DFT results

gaseous NiHI by PBE0-D3(BJ) -> Ni-H distance (centre to ligand) 1.508 Å, Ni-I distance (centre to ligand) 2.420 Å, intrinsic atomic orbital charge on the central Ni 0.92 e, Bader charge on the central Ni 0.75 e
gaseous NiHCl⁻, doublet, anion of: chlorohydridonickel by ωB97X-D3(BJ) -> Ni-H distance 1.535 Å, Ni-Cl distance 2.200 Å, Cl-Ni-H angle 180 degrees
gaseous NiHBr by PBE0-D3(BJ) -> Ni-H distance (centre to ligand) 1.509 Å, Ni-Br distance (centre to ligand) 2.240 Å, intrinsic atomic orbital charge on the central Ni 1.00 e, Bader charge on the central Ni 0.85 e
reactant complex of the gas-phase silylation Ni(acac)2 + Si2H6 → Ni(SiH3)(acac) + SiH3OC(CH3)(CHC(CH3)(O)), triplet; acac: acetylacetonate by ωB97X-D3(BJ) -> Ni-H distance (additional bond between the two reactants) 2.02 Å, Ni-H Mayer bond order (additional bond between the two reactants) 0.15, total Hirshfeld charge on the first reactant's atoms 0.02 e, net spin population on the first reactant's atoms 1.96
gaseous NiH, name: nickel monohydride by ωB97X-D3(BJ) -> Ni-H distance 1.482 Å
gaseous NiHI⁺, doublet, rearranged, cation of: hydridoiodonickel by ωB97X-D3(BJ) -> Ni-H distance 3.081 Å, Ni-I distance 2.484 Å, H-Ni-I angle 31 degrees